DFT results

| formula | space group | system | theory | result |
|---|---|---|---|---|
| InGa4AsSb4 | R3m | neutral Ga interstitial, 30-atom cell | r2SCAN | D(E) averaged from about 0.4 eV below to about 0.4 eV above E_F 0.154 states/eV per atom |
| rhombohedral ordered BaSi1.25Ge0.75 | #146 | - | PET-OMAD-S (machine-learned potential) | v_t (polycrystal) 2.468 km s⁻¹; elastic-constant Debye temperature T_D 276.4 K |
| tetragonal Ru5NiAl6 intermetallic | #123 | molybdenum substitutional on ruthenium (site 2 of 3), 1 in 20 | rVV10 | D(E) averaged from about 0.4 eV below to about 0.4 eV above E_F 0.613 states/eV per atom |
| hexagonal Ni3GeTe2 | #194 | 2D form, 2 layers | r2SCAN+D3(BJ) | D(E) averaged from about 0.2 eV below to about 0.2 eV above E_F 0.543 states/eV per atom |